Task: estimate the PBEsol ΔSCF on r2SCAN+rVV10 geometries result for a surface Y atom (bonded to 4 O and 2 F; 0.9 Å below the surface's top heavy atom) of fluorinated (111) face of bixbyite-structured Y2O3 carrying 9.3 fluorine atoms per square nanometer (remark: its lab check passed, but had no case like this; one of several forms of this termination; its calibration, in a metal, may not carry over; less sure for a transition metal in a compound).
Answer: core-level Y 3d5/2 binding energy (from the vacuum level, calibrated to one measured line) 161.82 eV